Task: estimate the r2SCAN result for PrSi2 in #141 (remark: metallic, and in good metals electrons carry most of the heat).
Answer: bulk over shear modulus 2.48, longitudinal sound speed 5.01 km/s, transverse sound speed 2.57 km/s, mean sound speed 2.88 km/s, Debye temperature 310 K and minimum lattice thermal conductivity 0.74 W/(m K)

Q: What does r2SCAN give for NiPd3Ga2 in #72?
A: The volume is 14.3 Å³/atom.

Q: What does r2SCAN+U give for Fe4OF7 in #4?
A: The energy above hull is 35 meV/atom and the density is 4.33 g/cm³.

Task: estimate the r2SCAN result for CaIn in #221.
Answer: volume 28.3 Å³/atom

Q: What does r2SCAN give for Li5AlO4 in Pbca?
A: The bulk modulus is 89 GPa.

Task: estimate the r2SCAN result for NiMn5S8 in F-43m.
Answer: colour CIELAB (L*) 64, colour CIELAB (a*) 0.00, colour CIELAB (b*) -3 and colour CIELAB (C*) 3

Q: What does r2SCAN give for Ti3VN4 in #221?
A: The colour CIELAB (L*) is 84, the colour CIELAB (a*) is -7, the colour CIELAB (b*) is 26 and the colour CIELAB (C*) is 27.

Q: What does r2SCAN give for ReAl12 in #204?
A: The mean Bader basin volume (Re) is 43.6 Å³ and the mean Bader basin volume (Al) is 13.8 Å³.

Task: estimate the r2SCAN result for La2Pt3AuZn4 in #115.
Answer: states at the Fermi level per eV per atom of its element (La 5d) 0.90, states at the Fermi level per eV per atom of its element (La 4f) 0.12, states at the Fermi level per eV per atom of its element (Pt 5d) 0.25, states at the Fermi level per eV per atom of its element (Au 5d) 0.11 and states at the Fermi level per eV per atom of its element (Zn 3d) 0.010

Task: estimate the r2SCAN result for ScNiB4 in #139.
Answer: colour CIELAB (L*) 75, colour CIELAB (a*) 1, colour CIELAB (b*) 4 and colour CIELAB (C*) 4

Q: What does HSE06 give for Rb2PaNpO6 in #123?
A: The calculated band gap is 2.97 eV.

Task: estimate the r2SCAN result for Ca2RhAgC in #123.
Answer: states at the Fermi level 0.33 per eV per atom

Q: What does r2SCAN shifted to the HSE06 gap give for Ca2CmNbO6 in Pc?
A: The refractive index at long wavelengths is 2.03, the electronic permittivity is 4.13, the refractive index at 589 nm is 2.07, the birefringence at long wavelengths is 0.041, the birefringence at 589 nm is 0.045 and the Abbe number is 35.

Task: estimate the r2SCAN shifted to the HSE06 gap result for MgZrTeO6 in #163.
Answer: refractive index at long wavelengths 1.91, electronic permittivity 3.66, refractive index at 589 nm 1.95, birefringence at long wavelengths 0.136, birefringence at 589 nm 0.145 and Abbe number 39

Task: estimate the r2SCAN result for Ca4RhO6 in #167.
Answer: volume 12.6 Å³/atom

Q: What does r2SCAN shifted to the HSE06 gap give for LuVO4 in #63?
A: The refractive index at 589 nm (along a) is 2.00, the refractive index at 589 nm (along b) is 2.02 and the refractive index at 589 nm (along c) is 2.07.

Q: What does r2SCAN give for Mg4GaSn2 in #139?
A: The volume is 23.5 Å³/atom.

Task: estimate the r2SCAN result for V9Mn2 in #12.
Answer: absorption of a small sphere in water (400 to 700 nm) 9.5 μm²/μm³ and absorption of a small sphere in water (700 to 1350 nm) 4.1 μm²/μm³

Task: estimate the r2SCAN+U result for RbK2Mn2F7 in I4/mmm.
Answer: largest spin moment within a sphere 4.22 μB

Q: What does r2SCAN give for Y2BiTeO8 in #65?
A: The permittivity at 633 nm (ε1) is 3.6 and the permittivity at 633 nm (ε2) is 0.77.

Q: What does HSE06 give for Ag2AmBr8 in #12?
A: The calculated band gap is 0.83 eV.

Task: estimate the r2SCAN+SOC result for LiBr·H2O in #63.
Answer: r2SCAN gap with the coupling 5.10 eV

Task: estimate the r2SCAN result for Y3Pd2Zn7 in #166.
Answer: reflectance (450 nm) 37 %, reflectance (550 nm) 57 %, reflectance (633 nm) 69 % and reflectance (650 nm) 71 %

Task: estimate the r2SCAN result for Sc6PdTe2 in #189.
Answer: colour CIELAB (L*) 73, colour CIELAB (a*) 8, colour CIELAB (b*) 6 and colour CIELAB (C*) 10